First-principles data

Within RPBE//rev-vdW-DF2, the elementary step *HF → *F + *H on the Al-terminated (001) surface of θ-phase CuAl2 (remark: not checked against measurements) is found to have a reaction energy with each species adsorbed separately of -1.59 eV.
Within RPBE//rev-vdW-DF2, SiHN(CH3)2(ads) → SiN(CH3)2(ads) + H(ads) on Si-terminated PtSi(011) (axes b < a < c) (remark: not checked against measurements) is found to have a reaction energy with each species adsorbed separately of -0.16 eV.
Within rev-vdW-DF2//r²SCAN+rVV10, the reaction [C4H9O3P]H* + MoO2Cl2 → [C4H9O3P]MoOCl2(OH)* at a full inhibitor layer of butylphosphonic acid (bound by BuPO3H2 → PC4H10O3* + ½ H2; 5.4 per nm²), less one molecule per cell, on clean W(110) (surface cell area 1.48 nm²) (remark: not checked against measurements; other bonds change too; the reference layer relaxed to a lower form) is found to have a ΔE_rxn (separated reactants → adsorbed products) of -2.05 eV.
Within rev-vdW-DF2, the surface reaction HCOOH_ads → COOH_ads + H_ads on Mo(110) with 5.3 × 10¹⁴ cm⁻² of preadsorbed Br (supercell area of 1.12 nm²) (remark: not checked against measurements; the layer rearranges into a higher form than its reference, and a lower one may exist) is found to have a reaction energy with each species adsorbed separately of -0.59 eV.
The reaction BuCCH → C6H9* + H* (by C-H scission; BuCCH = 1-hexyne) on clean Ru(0001) (surface cell area 1.01 nm²) was studied in optB88-vdW//r²SCAN+rVV10 (remark: not checked against measurements), where its ΔE_rxn (separated reactants → adsorbed products) equals -3.21 eV.
Within rev-vdW-DF2, the decomposition of CH3Cl* to CH3* and Cl* on the Sc/Si-terminated (010) surface of ScSi indexed with c < a < b (remark: not checked against measurements; the program warned about an electronic state) is found to have a reaction energy with each species adsorbed separately of -2.65 eV.
the reaction Ta(N(CH3)2)* + H* → Ta* + HN(CH3)2* on Al-terminated Al3Ta(110) was studied in RPBE//rev-vdW-DF2 (remark: this method puts whole depositions too far uphill), where its reaction energy with each species adsorbed separately equals 0.60 eV.
The reaction Si-O + H2 → Si-H + H-O of one molecule with one Si-O bond in organosilicate glass (SiCOH) with two methyl groups to three Si (modelled as Si27C18O45H54) (at one 1.63 Å bond picked for a low product, with the attacked Si bonded to 3 O and 1 C, and the leaving O to 2 Si at an angle of 140° to the bond) was studied in rev-vdW-DF2 on r²SCAN+rVV10 geometries (remark: the same calculation in r2SCAN+rVV10 missed its lab check on reaction energies; the glass is a bond-switching model), where its ΔrE relative to the infinitely separated molecule and glass, negative if exoergic equals 0.80 eV.
Within HSE06-D3(BJ)//r²SCAN+rVV10, the reaction SiMe3(NMe2) → SiMe3* + NMe2* (dissociative adsorption) on bare α-quartz SiO2(0001), closed by siloxane bridges (1.44 nm² supercell) (remark: not checked against measurements; may be largely strain) is found to have a reaction energy from separated reactants to product of 2.82 eV.
The reaction O-H* + Ru(tmm)(CO)3 → O-Ru(CO)3(tmm·H)* (Ru(tmm)(CO)3 = tricarbonyl(trimethylenemethane)ruthenium) at a full inhibitor layer of butanethiol (bound by BuSH + OH* → C4H9S* + H2O; 3.0 per nm²) on hydroxylated (-111) surface of monoclinic ZrO2, with 4.5 bridging OH groups per nm² (surface cell area 1.33 nm²) was studied in r²SCAN+rVV10 (remark: not checked against measurements; other bonds change too), where its ΔE_rxn (separated reactants → adsorbed products) equals -0.06 eV.
the reaction acac* → CH3C(CH)O* + CH3CO* on Al/Co-terminated CoAl(110) (acac: acetylacetonate) was studied in r²SCAN+rVV10//rev-vdW-DF2 (remark: not checked against measurements; the slab's lower magnetic state isn't used), where its reaction energy with each species adsorbed separately equals -0.05 eV.
Within optB88-vdW//rev-vdW-DF2, the dissociation of adsorbed SiICH3 into adsorbed CH3 and SiI on the Si-terminated Mo3Si(110) surface (remark: not checked against measurements) is found to have a reaction energy with each species adsorbed separately of 0.39 eV.
Within RPBE//rev-vdW-DF2, the elementary step TiNI3* → TiNI2* + I* at the N/Ti-terminated (100) surface of TiN (remark: this method puts whole depositions too far uphill) is found to have a reaction energy with each species adsorbed separately of -0.19 eV.
The reaction SiMe2(nOct)(NMe2) → SiMe2(nOct)* + NMe2* (SiMe2(nOct)(NMe2) = (dimethylamino)dimethyl(octyl)silane) on clean Cu(111) (surface cell area 1.48 nm²) was studied in rev-vdW-DF2//r²SCAN+rVV10 (remark: not checked against measurements), where its ΔE_rxn (separated reactants → adsorbed products) equals -0.64 eV.
SiCl3CH3_ads → SiCl2CH3_ads + Cl_ads on silicon-terminated tetragonal MoSi2(112) was studied in RPBE//rev-vdW-DF2 (remark: not checked against measurements), where its reaction energy with each species adsorbed separately equals -1.17 eV.
Within optB88-vdW//r²SCAN+rVV10, the reaction N-H* + MoCl5 → N-MoCl4* + HCl at a full inhibitor layer of benzenethiol (bound by PhSH + NH2* → C6H5S* + NH3; 3.4 per nm²), less one molecule per cell, on amorphous Si3N4 with 4.3 NH2 and 4.3 NH per nm² (1.16 nm² cell) (remark: not checked against measurements; its edge-sharing tetrahedra may be unusually reactive; one patch of a glass that a learned potential made; the slab has a lower form) is found to have a reaction energy between isolated reactants and isolated products of -1.12 eV.
Within optB88-vdW//rev-vdW-DF2, CHCOH* dissociation to CHCO* + H* at the (0001) surface of cobalt (remark: not checked against measurements) is found to have a reaction energy with each species adsorbed separately of -0.27 eV.
Within r²SCAN on r²SCAN+rVV10 geometries, the reaction Si-H + HF → Si-F + H2 of one molecule with one Si-H bond in amorphous hydrogenated silicon carbonitride (a-SiCN:H) containing 21 at.% hydrogen (Si46N32C26H28 model) (mean value for 3 representative bonds) (remark: the same calculation in r2SCAN+rVV10 missed its lab check on reaction energies; the glass is a bond-switching model; this glass's gap and easiest reactions may be those of defects) is found to have an E_products − E_reactants (free molecule and empty glass as reactants, byproduct removed to the gas phase) of -1.48 eV.
The etch step *Ga + *OH + HF(g) + HF(g) → *Ga-F + HF(g) + H2O(g) (HF turning OH into H2O, with a second HF as the proton's relay, with its F going to Ga) on amorphous InGaZnO4 with 6.9 OH per nm² (1.16 nm² cell) was studied in ωB97M-V//r²SCAN+rVV10 (remark: not checked against measurements; one patch of a glass that a learned potential made; the product is barely a minimum; the surface is metastable, as it has a lower form), where its reaction energy to the adsorbed products, referenced to the separated reactants, excluding desorption equals -1.73 eV and its total desorption energy of both volatile products equals 1.40 eV.
Within optB88-vdW//rev-vdW-DF2, the surface reaction AlH2(N(CH3)3)(ads) → AlH2(ads) + N(CH3)3(ads) on Rh(111) (remark: this method puts whole depositions too far uphill; a bond is so stretched that an adsorbate may be little more than its pieces) is found to have a reaction energy with each species adsorbed separately of 0.32 eV.
Within r²SCAN+rVV10//rev-vdW-DF2, ligand dissociation over Al-terminated RuAl(100) (*Ru(CH2C(CH)CH2) → *Ru + *CH2C(CH)CH2) (remark: this method puts whole depositions too far uphill) is found to have a reaction energy with each species adsorbed separately of 0.25 eV.
Within r²SCAN+rVV10//rev-vdW-DF2, the reaction NiH(tmeda)Cl* + H* → Ni(tmeda)Cl* + H2* on Al/Ni-terminated NiAl(110) (tmeda: tetramethylethylenediamine) (remark: this method puts whole depositions too far uphill) is found to have a reaction energy with each species adsorbed separately of 0.96 eV.
the reaction TaH3Cp2* + H* → TaH3(Cp)* + CpH* on Si-terminated TaSi2(10-12) was studied in optB88-vdW//rev-vdW-DF2 (remark: this method puts whole depositions too far uphill; the surface itself rearranges), where its reaction energy with each species adsorbed separately equals -1.06 eV.
Within r²SCAN+rVV10, the reaction O-H* + GaMe3 → O-GaMe2* + CH4 (GaMe3 = trimethylgallium) on a-HfO2 (6.7 OH/nm²) (surface cell area 1.19 nm²) (remark: not checked against measurements; one patch of a glass that a learned potential made) is found to have a ΔE_rxn (separated reactants → adsorbed products) of -2.41 eV, a reaction energy between isolated reactants and isolated products of -2.20 eV and a ΔE_des (gaseous product) of 0.21 eV.